harmonic transition-state theory on RPBE//rev-vdW-DF2 predicts that the reaction AlH3(N(CH3)3)* → AlH2(N(CH3)3)* + H* on Ru(0001) precovered with 13.8 Al per nm² (supercell area of 1.02 nm²) (remark: the surface itself rearranges; no saddle, as the path falls straight to the products; may be too fast, as any rise to the separated fragments isn't counted; further bonds break past the saddle) has a log10 of the reaction probability per gas-surface collision at 300 °C of -4.6.
harmonic transition-state theory on RPBE//rev-vdW-DF2 predicts that the reaction Mo(C6H6)2* → Mo(C6H6)* + C6H6* on Mo(110) precovered with 4.6 NH per nm² (1.75 nm² cell) (remark: any barrier to entering the layer is left out; the saddle is mainly another motion than the bond's breaking; may be too fast, as any rise to the separated fragments isn't counted) has a log10 of the reactive sticking probability at 300 °C, assuming no blocking by the layer of -18.3.
harmonic transition-state theory on optB88-vdW//rev-vdW-DF2 predicts that splitting of RhCl(PF₃)₂* into RhCl(PF₃)* and PF₃* on the (111) face of rhodium with preadsorbed silicon at 10.2 × 10¹⁴ cm⁻² (supercell area of 1.57 nm²) (remark: the same calculation in rev-vdW-DF2 missed its lab check on clean surfaces' barriers; the surface itself rearranges; only an estimate, as no saddle converged; may be too fast, as any rise to the separated fragments isn't counted) has a log10 of the reaction probability per gas-surface collision at 300 °C of 0.0.
harmonic transition-state theory on optB88-vdW//rev-vdW-DF2 predicts that MoO₂Cl₂* dissociation to MoO₂Cl* + Cl* over Si-precovered, Si-terminated tetragonal MoSi₂(112) (16.9 adatoms/nm²) (supercell area of 1.24 nm²) (remark: the same calculation in rev-vdW-DF2 missed its lab check on clean surfaces' barriers; the layer has a lower arrangement that the search missed; the surface itself rearranges; counts from the reactant's rearranged layer; may be too fast, as any rise to the separated fragments isn't counted) has a log10 of the reaction probability per gas-surface collision at 300 °C of 0.0.